Si(100) 2×1 with both atoms of every dimer bearing one H, etch step (*Ge)2(*SiH)SiF + HF(g) → (*Ge)2SiF2 + *SiH2 (HF breaking the Si-Si dimer bond; Ge in place of two of the site's Si neighbours), 1.18 nm² surface cell
functional: rev-vdW-DF2//r2SCAN+rVV10
remark: r2SCAN+rVV10 missed its lab check on barriers
activation barrier (from the adsorbed state): 1.41 eV
transition-state energy (relative to the separated reactants): 1.09 eV
reverse barrier: 2.51 eV

hydroxylated α-quartz SiO2(0001) (9.7 geminal silanols/nm²), etch step (*O)Si(OH)3 + H2O(g) + NH3(g) → *OH + NH3(g) + Si(OH)4(g) (H2O breaking the last Si-O back bond, with NH3 as the proton's relay; once the site has reacted with 1 H2O), 1.44 nm² surface cell
functional: HSE06-D3(BJ)//r2SCAN+rVV10
remark: r2SCAN+rVV10 missed its lab check on barriers
activation barrier (from the adsorbed state): 0.99 eV
transition-state energy (relative to the separated reactants): -0.28 eV